First-principles data

- amorphous BN with sp² bonding, reaction B-N + H2S → B-SH + H-N of one molecule with one B-N bond, activated complex at one 1.41 Å bond selected for a low-lying TS, attacked B centre with 3 N ligands, departing N linked to 3 B at 112° and 123° to that bond: r²SCAN+rVV10 (remark: the glass is a bond-switching model; other bonds change too; the highest of 2 saddles; the attacked bond doesn't fully break) Bader charge on the attacked B atom 2.21 e, Bader charge q(N) of the leaving atom -2.03 e, partial charge (Bader) on the molecule's S -0.52 e, Bader charge q(H) of the transferred atom 0.45 e